Computed values

MACE-MPA-0 (machine-learned potential) predicts that the (110) surface plane of zinc-blende aluminium antimonide (film thickness 6.6 Å) has a surface formation energy of 0.49 J/m². PBEsol predicts that the (010) surface plane of NbTiO₄ (Pnc2) (film thickness 9.3 Å) has a surface formation energy of 1.26 J/m². SevenNet-0 (machine-learned potential) predicts that the (112̄0) surface plane of HfBaO₂ (R3m) (film thickness 5.5 Å) has a surface formation energy of 0.04 J/m². r2SCAN gives the (001) surface of rock-salt ScP (Fm-3m) (8.0 Å film) (remark: doubtful: it includes the strain energy of another functional's geometry) a surface formation energy of 0.84 J/m². PBEsol predicts that the (101̄0) surface plane of hexagonal Laves phase Os₂Y (film thickness 9.1 Å) has a surface formation energy of 2.37 J/m². PBE predicts that the (101) surface plane of NiCoSi₄ (P4/mmm) (film thickness 12.3 Å) (remark: doubtful: it includes the strain energy of another functional's geometry) has a surface formation energy of 1.31 J/m². MEAM (force field) predicts that the (112̄0) surface plane of α-titanium (film thickness 7.3 Å) has a surface formation energy of 2.35 J/m². When Ti (P63/mmc) is measured, the mean surface energy is 1.7 J/m². PBEsol gives the (100) surface plane of CdPb₃Te₄ (C2/m) (film thickness 14.6 Å) a surface formation energy of 0.41 J/m². r2SCAN gives the (110) surface plane of chalcopyrite magnesium silicon arsenide (film thickness 8.4 Å) a surface formation energy of 0.74 J/m². PBEsol predicts that the (101̄0) surface plane of C14 Al₂Hf (film thickness 9.1 Å) (remark: doubtful: it includes the strain energy of another functional's geometry) has a surface formation energy of 1.86 J/m². LDA predicts that the (100) surface plane of Ga₃N₂As (Imm2) (film thickness 5.1 Å) (remark: doubtful: it includes the strain energy of another functional's geometry) has a surface formation energy of 1.21 J/m². PBE gives the (110) surface plane of chalcopyrite silver gallium diselenide (film thickness 6.3 Å) (remark: doubtful: it includes the strain energy of another functional's geometry) a surface formation energy of 0.25 J/m². vdW-DF-C09 predicts that the (010) surface plane of cotunnite-type calcium difluoride (film thickness 5.5 Å) has a surface formation energy of 0.99 J/m². Measurements on CaF2 (Fm-3m) find a surface energy of 0.45 J/m² (298 K). PBEsol predicts that the (001) surface plane of ordered Ge₀.₅Si₀.₅O₂ (P2₁) (film thickness 14.1 Å) has a surface formation energy of 1.58 J/m². MACE-MPA-0 (machine-learned potential) predicts that the (001) surface plane of tetragonal γ-lithium metaaluminate (film thickness 9.4 Å) has a surface formation energy of 1.54 J/m². MACE-MPA-0 (machine-learned potential) predicts that the (11-20) surface of Mg3ZnO4 (R-3m) (4.5 Å film) has a surface formation energy of 1.94 J/m².